Computed values

[DFT (PBEsol)] Nb4Sn3 (space group I4/mmm), Al substituting for Sn (14-fold site), 1 in 15 (remark: doubtful): substitution energy = -0.15 eV
[HSE06 hybrid DFT] Ti2Ru3Ga (space group P-3m1, trigonal), Ge_{Ga}, 1 out of 6: substitution energy = -0.54 eV
[r2SCAN meta-GGA] Ni3Ag3Al2 (space group Pmm2, orthorhombic): volume = 13.8 Å³ per atom
[DFT (PBEsol)] AgInSe2 (space group Pna21), (010) surface, 12.8 Å film: ionization potential = 5.47 eV
[r²SCAN+D4] ordered Mg0.2Cd0.4Zn0.4S (space group Cm, monoclinic), (010) slab, film thickness 7.9 Å: electron affinity = 3.64 eV
[DFT (PBEsol)] Zr4PtZn (space group C2/m, monoclinic), (100) slab, film thickness 21.7 Å: mean distance to the nearest neighbour = 2.826 Å, distance between the film's outermost nuclei = 19.68 Å, shortest distance between two atoms = 2.717 Å
[HSE06+D3(BJ)] ordered WS1.5Te0.5 (space group P3m1, trigonal), V_{Te}^× (site 2 of 2), 36 atoms per supercell: calculated widest gap near the Fermi level = 0.365 eV, calculated gap between filled and empty levels = 0.365 eV
[PET-OMAD-S (machine-learned potential)] antifluorite dicalcium stannide, (311) slab, film thickness 11.3 Å: surface energy = 0.89 J/m²
[BLYP] Ta3WMo8 (space group Immm, orthorhombic), (001) slab, film thickness 4.8 Å: density of states within about 0.2 eV of the Fermi level = 1.711 states/eV per atom
[r2SCAN meta-GGA] VMnFeAl (space group F-43m, cubic) (remark: doubtful): energy of formation = -0.22 eV per atom
[DFT-LDA] NaClF2 (space group R-3m, rhombohedral): volume = 15.8 Å³ per atom
[r2SCAN meta-GGA] RbCuFCl2 (space group I4/mcm), (100) surface, 3.6 Å film: mean distance to the nearest neighbour = 2.291 Å, distance between the film's outermost nuclei = 2.848 Å, shortest distance between two atoms = 1.950 Å